Calculated properties

[HSE06 + Boltzmann transport with a constant mean free path] BaGe2Rh2 in I4/mmm, r2SCAN structure (remark: the same calculation in r2SCAN missed its lab check; the mean Hall coefficient's sign depends on the scattering that is assumed): ordinary weak-field Hall coefficient at 295 K (negative if electron-like) (field along a) = 8.79 ×10⁻¹⁰ m³/C, ordinary weak-field Hall coefficient at 295 K (negative if electron-like) (field along c) = -11.0 ×10⁻¹⁰ m³/C, ordinary weak-field Hall coefficient at 295 K (negative if electron-like) (averaged over directions) = 2.21 ×10⁻¹⁰ m³/C
[r2SCAN ΔSCF on r2SCAN+rVV10 geometries] bare C54-TiSi2(001), surface Ti atom (bonded to H and 8 Si, and to Ge of the adsorbate; level with the adsorbate-free surface's top heavy atom; one of 2 alike) beside intact adsorbed GeH4, coverage 0.64 per nm² (remark: its lab check passed, but had no case like this; the thin slab distorts; the surface is metastable, as it has a lower form; partly dissociated, with a bond stretched by over 18%; its calibration, in a metal, may not carry over; at best metastable, as a reacted form is lower): core-level Ti 2p3/2 binding energy (from the Fermi level, calibrated to one measured line) = 453.98 eV
[ωB97M-V//ωB97X-D3(BJ)] gas-phase reaction Hf(CH3O)(MeCp)2(CH3) + SiH3OH → Hf(OSiH3)(CH3O)(MeCp)2 + CH4, second reactant: a molecular model of a lone silanol, in its smallest model; surface modeled: silica (remark: not checked against measurements): reaction enthalpy at 298 K = -179.5 kJ/mol, Gibbs energy of reaction at 100 °C and 1 bar = -167.2 kJ/mol, Gibbs energy of reaction at 200 °C and 1 bar = -162.9 kJ/mol, Gibbs energy of reaction at 300 °C and 1 bar = -158.2 kJ/mol, Gibbs energy of reaction at 400 °C and 1 bar = -153.3 kJ/mol
[r2SCAN+rVV10] a-SiC:H (42 at.% H, Si40C44H60), reaction Si-C + HF → Si-F + H-C of one molecule with one Si-C bond, at one 1.9 Å bond picked for a low transition state, with the attacked Si bonded to 4 C, and the leaving C to 4 Si at angles of 86°, 121° and 122° to the bond, before the molecule comes (remark: the glass is a bond-switching model): Bader charge of the attacked Si = 2.72 e, Bader charge of the leaving C = -2.68 e
[r2SCAN-D4//ωB97X-D3(BJ)] gaseous SnBr3I, name: tribromoiodotin (remark: not checked against measurements; probably a little low, as the bonds to iodine come out too short): vertical electron affinity = 1.76 eV, anion vertical detachment energy = 3.39 eV
[HSE06 ΔSCF on r2SCAN+rVV10 geometries] hydroxylated monoclinic HfO2(-111), with 2.3 terminal OH and 2.3 bridging OH per nm², C atom (in C9H17HfN2O3; bonded to H, 2 C and Hf; C-C 1.38 to 1.42 Å, C-Hf 2.52 Å) of the adsorbed product of the step O-Hf(C5H5)(NMe2)2* + O3 → O-Hf(NMe2)2(C5H5O3)* (earlier: HfCp(NMe2)3 binds at O-H and loses NMe2 as HNMe2), coverage 0.76 per nm² (remark: its lab check passed, but had no case like this; the product may have lower forms): core-level C 1s binding energy (from the vacuum level of the adsorbate-free surface, calibrated to one measured line) = 290.29 eV
[optB88-vdW//rev-vdW-DF2] the reaction AlFI3* → AlFI2* + I* on Al/Ir-terminated IrAl(110) (remark: this method puts whole depositions too far uphill; a bond is so stretched that an adsorbate may be little more than its pieces): reaction energy (each species adsorbed separately) = -0.47 eV
[HSE06 (partly with r2SCAN force constants) + T-matrix and Boltzmann transport] 4H-CSi in P63mc, P on the C site (P_C), 4H polytype, quasi-cubic (k) C site, charge +1, no free-carrier scattering, averaged over directions (remark: the same calculation in r2SCAN missed its lab check on dopants that give free carriers; the defect's scattering is probably a little low): threshold defect concentration (lowering the lattice thermal conductivity at 300 K by 10%) = 1.2e+19 cm⁻³, threshold defect concentration (lowering the lattice thermal conductivity at 300 K by 50%) = 3e+20 cm⁻³
[RPBE//rev-vdW-DF2] reaction MoH2Cp2* → MoH2(cyclo[CCHCHCHCH])(Cp)* + H* on Mo(110) precovered with 11.4 H per nm², 1.75 nm² cell (remark: the barrier may be far too high, as the path may not begin at the reactant's lowest pose): energy of the transition state relative to the gas-phase reactant = -0.20 eV
[r2SCAN] interfacial Sc in the Al(111)/Ti-TiN(111) coincidence interface (Ti-terminated TiN), one solute atom per 0.90 nm², matched at 13:12 surface cells, rotated by 16.1°, TiN strained by -1.7% and -1.7% (remark: not checked against measurements; an idealized interface, with no sites tried inside the TiN; the fracture surfaces are metastable; the conductor would break within itself first): free-surface segregation energy from a substitutional site in bulk Al (negative if bound) (solute on the Al fracture surface) = -0.79 eV
[RPBE] silicon dangling bond with two N neighbors and one O neighbor, near the interface between Si(001) and Si2N2O, 3.4 Å into the amorphous Si2N2O from interface 2, total charge 0, reaction: Si-H + NH3 → Si-NH2 + H2 (remark: one path at one site in one model; the bonds that change differ from those named; not checked against measurements): energy of the initial state relative to the neutral passivated site alone and NH3 in the gas = 1.42 eV, energy of the transition state relative to the neutral passivated site alone and NH3 in the gas = 3.72 eV, energy of the final state relative to the neutral passivated site alone and NH3 in the gas = 2.93 eV
[rev-vdW-DF2] Ta(NH3)F2 adsorbed on the nitrogen-terminated (10-11) face of epsilon-phase TaN: shortest bond from adsorbate Ta to surface N = 1.97 Å, shortest bond from adsorbate Ta to surface Ta = 2.84 Å, shortest bond from adsorbate F to surface Ta = 2.08 Å, longest Ta-F bond length within the adsorbate = 2.15 Å, Ta-N bond length within the adsorbate = 2.34 Å, N-H bond length within the adsorbate = 1.03 Å
[r2SCAN] amorphous In-Ga-Zn-O (In:Ga:Zn = 3:1:1), O atom (bonded to 2 In and 1 Ga; 3.63 Å from the defect) at an O vacancy (charge +2; the missing O was bonded to 2 In and 1 Ga; nearest metals Ga at 1.9 Å, In at 2.2 Å, In at 2.2 Å, In at 3.4 Å and In at 3.8 Å) (remark: such values missed their lab check; a learned potential made the glass; includes a lasting rearrangement of the glass): quadrupole coupling C_Q of ¹⁷O = 5.01 MHz, field-gradient asymmetry η = 0.47
[LAK on r2SCAN geometries] amorphous InGaZnO4 (cooled at 3 K/ps), O atom (bonded to 1 In and 3 Zn; 3.56 Å from the defect) at interstitial H (charge -1; as a hydroxyl; nearest metals Ga at 2.4 Å, Zn at 2.5 Å, Ga at 2.5 Å, Zn at 2.7 Å and Zn at 2.8 Å) (remark: such values missed their lab check; a learned potential made the glass; it may ionize in a larger cell; metals trap two of the electrons, and in HSE06 such forms are almost never as stable as charge +1; includes a lasting rearrangement of the glass): quadrupole coupling C_Q of ¹⁷O = 2.50 MHz
[PBEsol Born charges] α-cristobalite SiO2(101) with 4.9 single silanols per nm², cell's unreacted O-H bonds (5, held in place) around the step O-H* + GaMe3 → O-GaMe2* + CH4, 1.6 nm² cell (remark: not checked against measurements; rough, from few k-points): summed infrared intensity of their stretches (before the step, field normal to the surface) = 34 km/mol
[r2SCAN+rVV10] 2-atom Pd cluster on TiN(111) capped by 1 ML NH occupying the N sites of the following layer, lowest flat-lying form (remark: an idealized termination; the flat form isn't level): shortest Pd-Pd distance within the cluster = 2.57 Å, shortest distance to a surface H atom = 1.91 Å, net Bader charge on the cluster = -0.11 e, net Hirshfeld spin moment on the cluster = 0.0 μB, adhesion energy against the free cluster frozen in this shape (positive if bound) = 2.02 eV